crystal; case; functional; remark; result
Pca2_1 HfO₂ with 12.5 cat.% La filling consecutive cation layers one by one along the a axis and compensating V_O on 3.12% of O sites; relaxed lattice, Hf₂₈La₄O₆₂ simulation cell; r²SCAN; -; "mean static permittivity (at fixed strain) 24.1; static permittivity along the long axis a (at fixed strain) 20.9; static permittivity along b (at fixed strain) 26.0; static permittivity along the polar axis c (at fixed strain) 25.4"
monoclinic (P21/c) ZrO2 with La on 12.5% of the cation sites and W on 6.25% of the cation sites; stress-free, one quasi-random Zr26La4W2O64 cell; r2SCAN+rVV10; the monoclinic phase is strongly distorted; "mean static permittivity (at fixed strain) 29.7; lowest principal static permittivity (at fixed strain) 19.6; middle principal static permittivity (at fixed strain) 30.4; highest principal static permittivity (at fixed strain) 39.0"
P42/nmc tetragonal HfO₂, Tb on 18.8% of cation sites, compensating O vacancies on 4.69% of O sites; zero stress, one Hf₂₆Tb₆O₆₁ special quasirandom structure (SQS); r2SCAN+rVV10; "this method missed its lab check; the tetragonal cell is distorted, and is tetragonal only on average; linear only in small fields; functionals disagree widely; nearer to cubic than to tetragonal"; "mean static permittivity (at fixed strain) 30.4; lowest principal static permittivity (at fixed strain) 25.3; middle principal static permittivity (at fixed strain) 27.8; highest principal static permittivity (at fixed strain) 38.1"
t-phase ZrO₂ (space group P42/nmc) with 6.25 cation% Zn and 6.25 cation% Mo; zero stress, one Zr₂₈Zn₂Mo₂O₆₄ special quasirandom structure (SQS); HSE06; "the same calculation in r2SCAN+rVV10 missed its lab check; the tetragonal cell is distorted, and is tetragonal only on average; the cell is held, and may deform if free"; "mean static permittivity (at fixed strain) 36.4; lowest principal static permittivity (at fixed strain) 21.1; middle principal static permittivity (at fixed strain) 39.6; highest principal static permittivity (at fixed strain) 48.5"